Calculated properties

Q: What does r2SCAN ΔSCF give for interstitial C in 4H-SiC (space group P63mc) (4H polytype, charge -2, on the C site with 4 Si at 1.89 Å, atom: Si with 4 C at 1.70 to 1.89 Å, 1.7 Å from the defect) (remark: such values missed their lab check; the frozen core may make Si's shifts 10 to 20% too large)?
A: The core-level Si 2p binding-energy shift (relative to the same site in the perfect crystal) is -2.00 eV, the core-level Si 2p binding-energy shift (relative to the mean over Si's sites in the perfect crystal) is -1.98 eV, the initial-state part of the Si 2p shift (relative to the same site in the perfect crystal) is -1.92 eV and the final-state (screening) part of the Si 2p shift (relative to the same site in the perfect crystal) is -0.08 eV.

Q: What does r2SCAN ΔSCF on HSE06 geometries give for a Si atom (bonded to 3 Si at 2.35 to 2.42 Å; 0.0 Å from the defect's centre; 0.4 Å into the Si from the Si/SiO2 interface at the channel's lower face) at a Si dangling bond (backed by three Si) (charge -1; 0.4 Å into the Si from the Si/SiO2 interface at the channel's lower face) in a stack of La-doped HfO2/SiO2/Si(001) (remark: atoms' shifts narrowly missed their lab check; one small model of the interface; the frozen core made Si's shifts 12% too large in test molecules)?
A: The core-level Si 2p binding-energy shift (relative to the mean line inside the Si without the defect) is -1.53 eV.

Q: What does HSE06 ΔSCF on r2SCAN geometries give for Zn on Si's site next to interstitial O in diamond cubic Si (space group Fd-3m) (charge 0, atom: Si with 1 O at 1.73 Å and 3 Si at 2.33 to 2.48 Å, 1.7 Å from the defect) (remark: such values missed their lab check; one k-point can split like atoms by about 0.3 eV; the frozen core may make Si's shifts 10 to 20% too large)?
A: The core-level Si 2p binding-energy shift (relative to the perfect crystal) is 1.27 eV.

Q: What does r2SCAN ΔSCF on HSE06 geometries give for a Si atom (bonded to 4 O at 1.60 to 1.62 Å; 5.7 Å into the amorphous SiO2 from the interface) in a stack of nitrogen-containing SiO2 on the (001) surface of silicon (remark: atoms' shifts narrowly missed their lab check; one small model of the interface; the frozen core made Si's shifts 12% too large in test molecules; includes this model's interface dipole)?
A: The core-level Si 2p binding-energy shift (relative to the mean line inside the Si) is 4.24 eV.